In the lab, GeSb4Te7 (P-3m1) shows a = 4.21, c = 23.65 Å (hexagonal).
Task: estimate the r2SCAN+rVV10 result for hexagonal GeSb4Te7 in P-3m1.
Answer: lattice parameter a 4.267 Å and cell length c 24.13 Å

Task: estimate the r2SCAN result for HfTi3Al2 in P-3m1.
Answer: lattice parameter a 4.598 Å and cell length c 5.654 Å

Q: What does r2SCAN+rVV10 give for a substitutional Sb impurity at the Sn site in SnO in Pca21, #29 (sublattice concentration 1/16)?
A: The lattice parameter a is 5.327 Å, the unit-cell edge length b is 5.577 Å, the cell length c is 5.058 Å, the mean dopant-site bond length (CN = 3) is 2.035 Å and the ΔV_atom/V_atom is -1.257 %.

Task: estimate the r2SCAN result for a substitutional Ga impurity at the Ge site in Pt4SrGe12 in Im-3, #204 (sublattice concentration 1/24).
Answer: lattice parameter a 8.689 Å, mean dopant-site bond length (CN = 4) 2.621 Å and ΔV_atom/V_atom 0.204 %

Q: What does HSE06 give for V2OF4 in P-1, #2?
A: The lattice parameter a is 4.848 Å, the unit-cell edge length b is 5.578 Å and the cell length c is 6.743 Å.

Task: estimate the r2SCAN result for a substitutional Ti impurity at the Sn site in SnHf2GeO8 in Cmm2, #35 (sublattice concentration 1/4).
Answer: lattice parameter a 6.643 Å, unit-cell edge length b 6.652 Å, cell length c 6.249 Å, mean dopant-site bond length (CN = 6) 1.984 Å and ΔV_atom/V_atom -0.912 %

Q: What does r2SCAN give for a substitutional Mn impurity at the W site (next to 6 Mo and 2 W) in Mo7W5 in C2/m, #12 (sublattice concentration 1/15)?
A: The lattice parameter a is 13.38 Å, the unit-cell edge length b is 3.152 Å, the cell length c is 8.920 Å, the mean dopant-site bond length (CN = 8) is 2.737 Å and the ΔV_atom/V_atom is -0.390 %.

Experimentally, CuBaSb (P63/mmc) has a = 4.614, c = 9.412 Å (BeZrSi type).
Q: What does r2SCAN give for CuBaSb in P63/mmc, #194?
A: The lattice parameter a is 4.590 Å, the cell length c is 9.607 Å, the density is 6.113 g cm⁻³, the mean nearest-neighbor separation is 2.959 Å and the shortest interatomic distance is 2.650 Å.